Computed values

We ran r2SCAN+rVV10 on a 5-layer stack of BN in Ab Bc Cb Ac Ca stacking (stacking listed bottom to top, anions in uppercase) and found that its van der Waals gap between the facing atomic planes of layers 1 and 2 from the bottom is 3.278 Å, its van der Waals gap between the facing atomic planes of layers 2 and 3 from the bottom is 3.276 Å, its van der Waals gap between the facing atomic planes of layers 3 and 4 from the bottom is 3.262 Å and its van der Waals gap between the facing atomic planes of layers 4 and 5 from the bottom is 3.285 Å.
When a 3-layer stack of WS2 in AbA CaC AcA stacking (sites lettered from the bottom, anions in capitals) is calculated with r2SCAN+rVV10, the van der Waals gap between the facing atomic planes of layers 1 and 2 from the bottom is 3.127 Å and the van der Waals gap between the facing atomic planes of layers 2 and 3 from the bottom is 3.135 Å.